With r2SCAN+DMFT at 600 K, we obtain for Ir₂Bi₅O₁₂ (C2/m) (remark: with mostly assumed scattering) an electronic contribution to the thermal conductivity of the paramagnetic phase at 600 K (DMFT) of 2.9 W m-1 K-1.
With r2SCAN+DMFT at 600 K with a fixed double counting, we obtain for GaCo (P2₁) (remark: with mostly assumed scattering) an electronic contribution to the thermal conductivity of the paramagnetic phase at 600 K (DMFT) of 13.8 W m-1 K-1.
Calculations on cubic VSrO₃ (Pm3̄m) with r2SCAN+DMFT at 600 K (remark: with mostly assumed scattering) yield an electronic contribution to the thermal conductivity of the paramagnetic phase at 600 K (DMFT) of 18.0 W m-1 K-1.
Calculations on OsCo (Pmma) with r2SCAN+DMFT at 600 K with a fixed double counting (remark: with mostly assumed scattering) yield an electronic contribution to the thermal conductivity of the paramagnetic phase at 600 K (DMFT) of 61.3 W m-1 K-1.